First-principles data

## 4H-SiC in P63mc, Au on C's site, 4H polytype, hexagonal (h) C site, charge +1, no free-carrier scattering, 1e20 defects/cm³
r2SCAN + T-matrix and Boltzmann transport results
remark: this method missed its lab check on dopants that give free carriers; the defect's scattering is probably a little low
mean phonon-defect scattering rate at 2 THz (force-constant perturbation only): 56 ns⁻¹
mean phonon-defect scattering rate at 3 THz (force-constant perturbation only): 710 ns⁻¹
mean phonon-defect scattering rate at 4 THz (force-constant perturbation only): 110 ns⁻¹
mean phonon-defect scattering rate at 6 THz (force-constant perturbation only): 96 ns⁻¹
mean phonon-defect scattering rate at 8 THz (force-constant perturbation only): 190 ns⁻¹
mean phonon-defect scattering rate at 12 THz (force-constant perturbation only): 140 ns⁻¹